DFT-r2SCAN predicts that the (11-1) surface plane of monoclinic Cu12Bi12EuSr11S36 in Pm, No. 6 (remark: perhaps lowered by a distortion) has a specific surface energy of 0.5 J m⁻². harmonic phonons (r²SCAN+U, with PBEsol+U's Born charges) gives orthorhombic MoW2Fe2O12 in Pbcn, No. 60 a lowest ω_opt(Γ) (r2SCAN+U, < 0 if imaginary) of 22 cm⁻¹, a highest Γ-point phonon frequency without LO-TO splitting (r2SCAN+U) of 1021 cm⁻¹, a r2SCAN+U frequency of the lowest cell-doubling zone-boundary phonon (imaginary modes listed as negative) of 17 cm⁻¹, a lowest phonon frequency ω_min in r2SCAN+U (negative if imaginary, otherwise set to 0) of 0 cm⁻¹, an upper limit of the r²SCAN+U phonon spectrum of 1021 cm⁻¹ and an average phonon frequency (r2SCAN+U) of 384 cm⁻¹. DFT-r2SCAN predicts that tetragonal ZnPd7Ca2P3 in I-4m2, No. 119 has a magnetization M of 0.0 Bohr magnetons per atom. DFT-r2SCAN gives the (010) surface plane of orthorhombic SbSiN in Pca2_1, No. 29 a specific surface energy of 0.1 J m⁻². DFT-HSE06 predicts that monoclinic Al2GaScCa4O10 in P2_1/c, No. 14 has a ρ_calc of 3.68 g/cm³ and a signed distance to the hull of all other phases (positive above) of 32 meV/atom. DFT-r2SCAN gives hexagonal Ge2Nb7N6 in P-6m2, No. 187 a mean atomic volume of 12 Å³ per atom. Experimentally, MgSnO3 (phase not stated) has an optical gap of 3.38 eV (film, direct allowed, spray-deposited from 1:1 Mg:Sn solution, annealed at 500 C, Tauc plot). DFT-HSE06 gives orthorhombic magnesium metastannate in Pnma, No. 62 a calculated electronic band gap of 4.1 eV. DFT-r2SCAN gives HfWNi6 in P63/mmc a magnetization M of 0.0 Bohr magnetons per atom.